We ran VASP (PBE) on the −2%-strained Pd(100) surface at 368 K under an incident Pd flux of 0.001 ML/s and found that its terrace barrier is 0.698 eV, its log10 of the islands per cm² is 12.24, its seed left bare at 1 ML is 32.5 % and its atoms swapped into the seed is 0.0 %.
We ran VASP (PBE) on Rh on Rh(100), at 490 K and 0.003 ML/s and found that its terrace barrier is 0.800 eV, its descent barrier is 1.03 eV, its log10 of the islands per cm² is 12.21, its seed left bare at 1 ML is 31.7 % and its atoms swapped into the seed is 0.0 %.